Calculated properties

r2SCAN run on BaSr3Pd2O4F4 in P4mm finished: number of electrons in occupied 5p states per Ba atom = 5.9, centroid of the occupied Ba 5p PDOS (E_F = 0) = -11.65 eV, number of electrons in occupied 4d states per Pd atom = 8.6, centroid of the occupied Pd 4d PDOS (E_F = 0) = -2.56 eV, number of electrons in occupied 2p states per O atom = 5.1, centroid of the occupied O 2p PDOS (E_F = 0) = -2.95 eV
r2SCAN run on orthorhombic Ag3SiS4 in Pmn21, #31 finished: number of electrons in occupied 4d states per Ag atom = 9.8, centroid of the occupied Ag 4d PDOS (E_F = 0) = -3.23 eV, number of electrons in occupied 3p states per Si atom = 2.2, number of electrons in occupied 3p states per S atom = 4.8, centroid of the occupied S 3p PDOS (E_F = 0) = -3.00 eV
r2SCAN run on rhombohedral lithium scandium neptunium selenide (Li4Sc3NpSe8) in R-3m, #166 finished: number of electrons in occupied 3d states per Sc atom = 1.6, number of electrons in occupied 6d states per Np atom = 2.1, number of electrons in occupied 5f states per Np atom = 4.2, normalized first moment of the occupied Np 5f projected density of states about the VBM = -0.59 eV, number of electrons in occupied 4p states per Se atom = 4.9, normalized first moment of the occupied Se 4p projected density of states about the VBM = -3.10 eV
r2SCAN run on orthorhombic CaMg5Sn6 intermetallic in Immm, #71 finished: number of electrons in occupied 5s states per Sn atom = 1.7, centroid of the occupied Sn 5s PDOS (E_F = 0) = -7.20 eV, number of electrons in occupied 5p states per Sn atom = 3.3, centroid of the occupied Sn 5p PDOS (E_F = 0) = -2.86 eV
r²SCAN+rVV10 run on monoclinic thallium magnesium uranium sulfide (Tl2Mg2US6) in C2/m, #12 finished: number of electrons in occupied 6s states per Tl atom = 1.9, normalized first moment of the occupied Tl 6s projected density of states about the VBM = -3.69 eV, number of electrons in occupied 6p states per Tl atom = 0.9, number of electrons in occupied 6d states per U atom = 2.9, number of electrons in occupied 5f states per U atom = 2.8, normalized first moment of the occupied U 5f projected density of states about the VBM = -1.07 eV
r2SCAN run on orthorhombic MgCoIn2 intermetallic in Cmcm, #63 finished: number of electrons in occupied 3d states per Co atom = 8.0, centroid of the occupied Co 3d PDOS (E_F = 0) = -1.74 eV, number of electrons in occupied 5s states per In atom = 1.2, centroid of the occupied In 5s PDOS (E_F = 0) = -5.62 eV, number of electrons in occupied 5p states per In atom = 2.5, centroid of the occupied In 5p PDOS (E_F = 0) = -3.26 eV
r2SCAN run on tetragonal calcium platinum germanide (CaPtGe3) in I4mm, #107 finished: number of electrons in occupied 5d states per Pt atom = 9.0, centroid of the occupied Pt 5d PDOS (E_F = 0) = -4.30 eV, number of electrons in occupied 4s states per Ge atom = 1.5, centroid of the occupied Ge 4s PDOS (E_F = 0) = -8.66 eV, number of electrons in occupied 4p states per Ge atom = 2.9, centroid of the occupied Ge 4p PDOS (E_F = 0) = -3.82 eV
r2SCAN run on orthorhombic Fe2Ni3 intermetallic in Fdd2, #43 finished: number of electrons in occupied 3d states per Fe atom = 6.6, centroid of the occupied Fe 3d PDOS (E_F = 0) = -3.46 eV, number of electrons in occupied 3d states per Ni atom = 8.8, centroid of the occupied Ni 3d PDOS (E_F = 0) = -2.51 eV
r2SCAN run on tetragonal zirconium platinum antimonide (ZrPt5Sb) in P4/mmm, #123 finished: number of electrons in occupied 4d states per Zr atom = 2.9, centroid of the occupied Zr 4d PDOS (E_F = 0) = -4.19 eV, number of electrons in occupied 5d states per Pt atom = 9.0, centroid of the occupied Pt 5d PDOS (E_F = 0) = -3.89 eV, number of electrons in occupied 5s states per Sb atom = 1.6, centroid of the occupied Sb 5s PDOS (E_F = 0) = -10.68 eV
r²SCAN+U run on rhombohedral potassium copper iridium oxide (K2Cu2IrO6) in R-3m, #166 finished: number of electrons in occupied 3p states per K atom = 6.0, centroid of the occupied K 3p PDOS (E_F = 0) = -12.73 eV, number of electrons in occupied 3d states per Cu atom = 9.4, centroid of the occupied Cu 3d PDOS (E_F = 0) = -3.23 eV, number of electrons in occupied 5d states per Ir atom = 6.0, centroid of the occupied Ir 5d PDOS (E_F = 0) = -5.24 eV
r²SCAN+rVV10 run on orthorhombic WO2F2 in Pmc21, #26 finished: number of electrons in occupied 5d states per W atom = 2.9, normalized first moment of the occupied W 5d projected density of states about the VBM = -4.56 eV, number of electrons in occupied 2p states per O atom = 4.8, normalized first moment of the occupied O 2p projected density of states about the VBM = -2.65 eV, number of electrons in occupied 2p states per F atom = 5.4, normalized first moment of the occupied F 2p projected density of states about the VBM = -3.20 eV
r2SCAN run on CsNa2VO4 in I-42m finished: number of electrons in occupied 5p states per Cs atom = 5.9, normalized first moment of the occupied Cs 5p projected density of states about the VBM = -6.36 eV, number of electrons in occupied 3d states per V atom = 3.0, normalized first moment of the occupied V 3d projected density of states about the VBM = -2.53 eV, number of electrons in occupied 2p states per O atom = 5.0, normalized first moment of the occupied O 2p projected density of states about the VBM = -1.49 eV
r2SCAN run on hexagonal SrCoGa3 intermetallic in P63/mmc, #194 finished: number of electrons in occupied 3d states per Co atom = 8.0, centroid of the occupied Co 3d PDOS (E_F = 0) = -2.08 eV, number of electrons in occupied 4s states per Ga atom = 1.3, centroid of the occupied Ga 4s PDOS (E_F = 0) = -6.35 eV, number of electrons in occupied 4p states per Ga atom = 2.2, centroid of the occupied Ga 4p PDOS (E_F = 0) = -2.88 eV
r2SCAN run on tetragonal yttrium titanium germanide (YTi2Ge2) in I4/mmm, #139 finished: number of electrons in occupied 4p states per Ge atom = 3.2, centroid of the occupied Ge 4p PDOS (E_F = 0) = -2.89 eV
r2SCAN run on tetragonal SmCoGa5 intermetallic in P4/mmm, #123 finished: number of electrons in occupied 5d states per Sm atom = 2.7, centroid of the occupied Sm 5d PDOS (E_F = 0) = -2.91 eV, number of electrons in occupied 3d states per Co atom = 8.0, centroid of the occupied Co 3d PDOS (E_F = 0) = -1.78 eV, number of electrons in occupied 4s states per Ga atom = 1.1, centroid of the occupied Ga 4s PDOS (E_F = 0) = -6.47 eV
r2SCAN run on cubic VRhGa2 intermetallic in Fm-3m, #225 finished: number of electrons in occupied 4p states per Ga atom = 2.2, centroid of the occupied Ga 4p PDOS (E_F = 0) = -3.83 eV
r²SCAN+rVV10 run on C8H20Cl4MoO2 in P21/c finished: number of electrons in occupied 2p states per O atom = 4.2, normalized first moment of the occupied O 2p projected density of states about the VBM = -6.02 eV, number of electrons in occupied 3p states per Cl atom = 5.5, normalized first moment of the occupied Cl 3p projected density of states about the VBM = -2.61 eV
r2SCAN run on orthorhombic hafnium boride (Hf5B6) in Cmmm, #65 finished: number of electrons in occupied 5d states per Hf atom = 3.0, centroid of the occupied Hf 5d PDOS (E_F = 0) = -2.50 eV, number of electrons in occupied 2p states per B atom = 2.5, centroid of the occupied B 2p PDOS (E_F = 0) = -3.77 eV
r2SCAN run on Ba5Al5Sn in P-6m2 finished: number of electrons in occupied 5p states per Ba atom = 6.0, centroid of the occupied Ba 5p PDOS (E_F = 0) = -14.06 eV, number of electrons in occupied 3p states per Al atom = 2.6, centroid of the occupied Al 3p PDOS (E_F = 0) = -2.14 eV, number of electrons in occupied 5s states per Sn atom = 1.7, centroid of the occupied Sn 5s PDOS (E_F = 0) = -6.25 eV
r²SCAN+U+rVV10 run on diaboleite (Pb2CuO4H4Cl2) finished: number of electrons in occupied 6s states per Pb atom = 1.9, normalized first moment of the occupied Pb 6s projected density of states about the VBM = -5.32 eV, number of electrons in occupied 6p states per Pb atom = 1.0, normalized first moment of the occupied Pb 6p projected density of states about the VBM = -2.80 eV, number of electrons in occupied 3d states per Cu atom = 9.2, normalized first moment of the occupied Cu 3d projected density of states about the VBM = -3.19 eV
r2SCAN run on orthorhombic La2Ir2Ag intermetallic in Immm, #71 finished: number of electrons in occupied 4d states per Ag atom = 9.7, centroid of the occupied Ag 4d PDOS (E_F = 0) = -5.16 eV
r²SCAN+U run on monoclinic barium titanium oxide (BaTi8O16) in C2/c, #15 finished: number of electrons in occupied 5p states per Ba atom = 5.9, normalized first moment of the occupied Ba 5p projected density of states about the VBM = -13.46 eV, number of electrons in occupied 3d states per Ti atom = 1.9, normalized first moment of the occupied Ti 3d projected density of states about the VBM = -5.47 eV, number of electrons in occupied 2p states per O atom = 4.9, normalized first moment of the occupied O 2p projected density of states about the VBM = -4.99 eV
r²SCAN+rVV10 run on trigonal rubidium thallium hafnium bromide (RbTlHfBr6) in P-31c, #163 finished: number of electrons in occupied 4p states per Rb atom = 6.0, normalized first moment of the occupied Rb 4p projected density of states about the VBM = -9.35 eV, number of electrons in occupied 6s states per Tl atom = 2.0, normalized first moment of the occupied Tl 6s projected density of states about the VBM = -3.02 eV, number of electrons in occupied 6p states per Tl atom = 0.8, number of electrons in occupied 5d states per Hf atom = 2.5
r2SCAN run on rhombohedral barium gold gallium silicide (Ba2Au6GaSi2) in R-3m, #166 finished: number of electrons in occupied 4p states per Ga atom = 2.4, centroid of the occupied Ga 4p PDOS (E_F = 0) = -4.16 eV, number of electrons in occupied 3p states per Si atom = 3.2, centroid of the occupied Si 3p PDOS (E_F = 0) = -3.67 eV